1. Fe2(PO4)F3 in Ima2: DFT (PBE) energetic preference for ferromagnetism over the lowest-lying alternative ordering -118 meV per magnetic atom